At the DFT (PBEsol) level, hexagonal AgTaCu$_{2}$ (space group P$\bar{6}$m2, hexagonal) shows a Debye characteristic temperature from elastic data of 257.5 K.
According to LDA (VWN), MgPdAu6 (space group I4/mmm) has a mean density of states in a window of roughly ±0.2 eV centred on E$_{F}$ of 0.310 states/eV per atom.
According to DFT (LDA), tetragonal W$_{2}$Mo$_{2}$Si$_{7}$Ge (space group I4mm, tetragonal) (remark: doubtful: it includes the strain energy of another functional's geometry) has a ΔH$_{f}$ of -0.45 eV/atom.
At the rSCAN level, tetragonal Ti$_{3}$InSi$_{2}$ (space group P4/mmm, tetragonal) shows a calculated band gap E$_{g}$ of 0.00 eV.